Calculated properties

crystal & system & theory & remark & initial-state Ga 1s core-level shift (CLS) from the mean Ga binding energy in the defect-free film [eV] & initial-state contribution to the Ga 1s binding energy shift, referenced to the same atom with no defect present [eV] \\
\hline
a-InGaZnO4 obtained at a quenching rate of 3 K ps⁻¹ & Ga atom (bonded to 4 O; 3.87 Å from the defect) at an O vacancy holding two H (charge +2; as one H on metal and a hydroxyl; the missing O was bonded to 2 In, 1 Ga and 1 Zn; nearest metals Ga at 1.9 Å, Zn at 2.1 Å, In at 2.3 Å, In at 2.5 Å and Zn at 3.3 Å) & r2SCAN meta-GGA & not checked against measurements; a learned potential made the glass; without the cell's charged background, about 0.2 eV higher per unit of positive charge; with the core hole its sign may differ & 0.17 & 0.17 \\